- C14H15N5O6 (No. 7): r²SCAN+rVV10 electron effective mass along the b axis 2.3 m₀, me*[001] 3.2 m₀